According to GGA-PBE, a 2D sheet of ordered YCI0.5Br0.5 (remark: doubtful) has a work function of 4.5 eV.
At the RPBE+SOC level, a 2D sheet of hafnium ditelluride shows a work function of 4.5 eV.
At the r²SCAN level, a 2D sheet of gallium phosphide (remark: doubtful) shows a work function of 5.9 eV.
According to LDA, a 2D sheet of SnMo3Te8 (remark: doubtful) has a work function of 4.8 eV.
According to GGA-PBE, a sheet of WS2 (remark: doubtful) has a work function of 5.6 eV.
According to GGA-PBEsol, a 2D sheet of manganese phosphorus trisulfide (remark: not the ground state) has a work function of 5.0 eV.
At the GGA-PBE level, a 2D sheet of ReMoSe4 shows a work function of 4.3 eV.
At the vdW-DF-C09 level, a 2D sheet of TiWSe4 shows a work function of 5.7 eV.
According to GGA-PBEsol, a 2D sheet of WNbTe4 (in-plane uniaxial ε = +1.5%, ⊥ shortest lattice translation) has a work function of 5.0 eV.
At the LDA level, a 2D sheet of Ge2MoCrTe6 (under an in-plane biaxial strain of -2%) shows a work function of 5.1 eV.
At the rev-vdW-DF2 level, a 2D sheet of ReWS3Se (in-plane uniaxial ε = -3%, ⊥ shortest lattice translation) (remark: doubtful) shows a work function of 4.3 eV.
At the GGA-PBEsol level, a sheet of MoReS4 shows a work function of 4.5 eV.
According to GGA-PBE, a 2D sheet of niobium diselenide has a work function of 5.5 eV.
According to GGA-PBE, a 2D sheet of WNbS2Se2 (under an in-plane biaxial strain of +0.8%) (remark: doubtful) has a work function of 5.4 eV.
At the r²SCAN level, a 2D sheet of rhodium dioxide shows a work function of 7.1 eV.
At the GGA-PBEsol level, a 2D sheet of NbOTe (remark: doubtful) shows a work function of 4.5 eV.